{"formula": "L12 trinickel aluminide", "xc": "PBEsol", "remark": "without LO-TO splitting", "highest-frequency Γ mode without LO–TO splitting [1/cm]": 344}